Task: estimate the r2SCAN with semicore states result for a Zn atom (bonded to 4 O at 1.91 to 2.24 Å) in amorphous InGaZnO4 (cooled at 3 K/ps) (defect-free, quenched sample 3) (remark: such values missed their lab check; a learned potential made the glass; the sign means little, as η is near 1).
Answer: quadrupole coupling C_Q of ⁶⁷Zn -33.6 MHz